Simulation summary

formula & space group & functional & result \\
\hline
tetragonal O₇Ru₂Si & I4̄m2 & r2SCAN+rVV10 & energy of formation -1.47 eV per atom \\
anti-Ruddlesden–Popper As₂Ca₄O & - & DFT-r2SCAN & bulk modulus 62 GPa \\
VMnRuAl & F-43m & DFT-r2SCAN & net moment 0.25 μB per atom \\
monoclinic MoNb₂O₇ & C2/c & r2SCAN+rVV10 & volume 11.7 Å³ per atom \\
triclinic Cu₃O₅Zn₂ & P1 & DFT-r2SCAN & net moment 0.00 μB per atom \\
tetragonal AlGeMn₄Sn & P4/nmm & DFT-r2SCAN & volume 15.7 Å³ per atom \\
YFe2GeSi & I4mm & DFT-r2SCAN & net moment 1.03 μB per atom \\
FePb2Sb & P21/m & r2SCAN+rVV10 & density 9.33 g/cm³; energy above competing phases 220 meV/atom; cohesive energy 3.29 eV/atom; states at Fermi level 0.45 per eV per atom \\
rhombohedral MgO₆Y₂Zr & R3 & DFT-HSE06 & theoretical least direct gap 6.28 eV; theoretical band gap with spin-orbit coupling 6.15 eV \\
KAl23O34 & Amm2 & DFT-HSE06 & theoretical least direct gap 3.32 eV; density 3.25 g/cm³; energy above competing phases 50 meV/atom \\
hexagonal C₉Mo₃Ti₂V₄ & P6̄m2 & DFT-r2SCAN & density 6.59 g/cm³; energy above competing phases 79 meV/atom; cohesive energy 6.80 eV/atom; states at Fermi level 0.25 per eV per atom \\
Ti2Zn3Sn & Cmmm & DFT-r2SCAN & energy of formation -0.23 eV per atom \\